Computed values

Sc2HfRh [Cmcm]
functional: r²SCAN
formation energy from the elements: -0.48 eV per atom

SrAu2Sn2 [P4/nmm]
functional: r²SCAN
formation energy from the elements: -0.59 eV per atom

LiSm2MnS5 [Cmc21]
functional: r²SCAN
formation energy from the elements: -1.85 eV per atom

Ca4IrGa12 [Im-3m]
functional: r²SCAN
formation energy from the elements: -0.43 eV per atom

Co3RhIr2 [P21/m]
functional: r²SCAN
formation energy from the elements: 0.04 eV per atom

PbNb2F11 [Ibam]
functional: r²SCAN
formation energy from the elements: -3.15 eV per atom

La2AgAl2 [C2/m]
functional: r²SCAN
formation energy from the elements: -0.40 eV per atom

Ni7InSb2 [I4/mmm]
functional: r²SCAN
formation energy from the elements: -0.04 eV per atom

ZnSi2P3 [Imm2]
functional: r²SCAN
formation energy from the elements: -0.22 eV per atom

YScAu [P-62m]
functional: r²SCAN
formation energy from the elements: -0.71 eV per atom

NaPb2AcS4 [I4/mmm]
functional: r2SCAN+rVV10
formation energy from the elements: -1.40 eV per atom

MnNi14Pt [Amm2]
functional: r²SCAN
formation energy from the elements: -0.04 eV per atom

Li4Pa3PuSe8 [R-3m]
functional: r²SCAN
formation energy from the elements: -1.57 eV per atom

NaLiPu2Br8 [P2/m]
functional: r2SCAN+rVV10
formation energy from the elements: -1.83 eV per atom

AuSn3Te4 [R3m]
functional: r2SCAN+rVV10
formation energy from the elements: -0.19 eV per atom

Sc4Si2N [I4/mmm]
functional: r²SCAN
formation energy from the elements: -1.11 eV per atom